Na₃Sn₂ClF₆ (space group R3̄c), terbium replacing sodium, Wyckoff site 12c, atomic coordinates 0, 0, 0.18; r2SCAN with HSE06 band edges (remark: further charges may be stable; 4f levels left out); transition level above valence band (+2/+1) 2.61 eV; transition level below conduction band (+2/+1) 1.62 eV
CuBSeS (space group Cc), Se on B's site; DFT-HSE06; transition level above valence band (+1/0) 0.37 eV; transition level below conduction band (+1/0) 2.00 eV; transition level above valence band (0/-1) 0.83 eV; transition level below conduction band (0/-1) 1.54 eV; transition level above valence band (-1/-2) 1.96 eV; transition level below conduction band (-1/-2) 0.41 eV